Calculated properties

Calculations on P substituting for S in Pb2SSe in R-3m (1 in 7) with LAK (remark: doubtful: it includes the strain energy of another functional's geometry) yield a substitution energy of 2.48 eV.

With r²SCAN, we obtain for sulfur substituting for selenium ($\mathrm{S_{Se}}$) in rhombohedral ordered CdSe$_{0.5}$Te$_{0.5}$ in R3m (1-in-7 replacement) a substitution energy of 0.04 eV.

Calculations on magnesium substituting for indium ($\mathrm{Mg_{In}}$) in rhombohedral AuInSb$_2$ in R3m (1-in-7 replacement) with PBE yield a substitution energy of 0.21 eV.

Calculations on oxygen substituting for nitrogen ($\mathrm{O_{N}}$) (next to 1 Ga and 5 Sc) in monoclinic Ga$_2$InSc$_3$N$_6$ in Cm (1-in-12 replacement) with LDA (remark: doubtful: it includes the strain energy of another functional's geometry) yield a substitution energy of -2.48 eV.

Calculations on boron substituting for silicon ($\mathrm{B_{Si}}$) in stishovite (SiO$_2$) (1-in-8 replacement) with PBE (remark: doubtful: it includes the strain energy of another functional's geometry) yield a substitution energy of 4.72 eV.

With LDA, we obtain for silicon substituting for aluminum ($\mathrm{Si_{Al}}$) in rhombohedral AlGaO$_3$ in R-3 (1-in-8 replacement) (remark: doubtful: it includes the strain energy of another functional's geometry) a substitution energy of 3.64 eV.

With PBEsol, we obtain for Ga substituting for Zn (site 1 of 2) in MgZn3O4 in I-42m (1 in 12) a substitution energy of -0.18 eV.

Calculations on Cd substituting for In in Zn3InGaO6 in R3m (1 in 4) with PBEsol yield a substitution energy of 2.83 eV.

With PBE, we obtain for Ge substituting for Al in CoAl in P4/mmm (under -0.5% of biaxial strain in the (001) plane, 1 in 16) a substitution energy of 1.01 eV.

Calculations on molybdenum substituting for zirconium ($\mathrm{Mo_{Zr}}$) in cubic ordered Zr$_{0.25}$Ti$_{0.75}$N in Pm-3m (1-in-4 replacement) with vdW-DF-cx (remark: doubtful: it includes the strain energy of another functional's geometry) yield a substitution energy of 2.57 eV.

Calculations on molybdenum substituting for titanium ($\mathrm{Mo_{Ti}}$) (site 2 of 2) in monoclinic ordered Zr$_{0.2}$Ti$_{0.8}$N in C2/m (1-in-12 replacement) with PET-OMat-S (machine-learned potential) yield a substitution energy of 2.80 eV.

Calculations on magnesium substituting for indium ($\mathrm{Mg_{In}}$) in tetragonal Al$_2$GaInN$_4$ in P-42m (1-in-4 replacement) with PBE yield a substitution energy of -0.27 eV.